* Y3Au4Al7 (C2/m, No. 12): r2SCAN bulk elastic modulus 107 GPa
* HfNiAs2 (P4/nmm, No. 129): r2SCAN bulk elastic modulus 145 GPa
* Sc3MgZn8 (R3m, No. 160): r2SCAN bulk elastic modulus 87 GPa
* MnFe2Ti3(PO4)6 (P1): r2SCAN+U bulk elastic modulus 128 GPa
* SrCa2N2 (P-3m1, No. 164): r2SCAN bulk elastic modulus 70 GPa
* Nb3Co4B7 (Cmcm, No. 63): r2SCAN bulk elastic modulus 297 GPa
* NiPt8Al2 (C2/m, No. 12): r2SCAN bulk elastic modulus 230 GPa
* Ba2TaVO6 (I4/mmm, No. 139): r2SCAN+U bulk elastic modulus 168 GPa
* Y6C3S2 (C2/m, No. 12): r2SCAN bulk elastic modulus 92 GPa
* YbRe3O12 (P63/m, No. 176): r2SCAN bulk elastic modulus 28 GPa
* RbZn2(SeO3)2(OH) (P-1, No. 2): r2SCAN bulk elastic modulus 23 GPa
* NiCu (Pmma, No. 51): r2SCAN bulk elastic modulus 187 GPa
* Ba3Fe2Ge4O14 (C2, No. 5): r2SCAN+U bulk elastic modulus 91 GPa
* NiCuAl (Cmcm, No. 63): r2SCAN bulk elastic modulus 170 GPa
* WMoS4 (P-3m1, No. 164): r2SCAN+rVV10 bulk elastic modulus 59 GPa
* C14H8Cl2O2 (P2/c, No. 13): r2SCAN+rVV10 bulk elastic modulus 13 GPa